First-principles data

crystal	system	functional	remark	result
OH-terminated α-cristobalite SiO2(101) with 4.9 single Si-OH groups per nm²	band of the O-H stretch of weakly hydrogen-bonded OH bonded to Si (the higher in wavenumber of 2 such; 2 modes per cell) at the reacting site before the step O-H* + HfCp(NMe2)3 → O-Hf(NMe2)3* + CpH, 1.6 nm² per periodic cell	rev-vdW-DF2	-	bond length averaged over the stretching bonds 0.976 Å
monoclinic HfO2	C atom occupying an O lattice site paired with a Nb atom occupying a Hf lattice site, most stable geometry for each charge state	HSE06	not checked against measurements	ΔV_rel (q = -2, EF = EV) 5.6 Å³; defect relaxation volume in charge state -2 at EF = E_CBM 5.5 Å³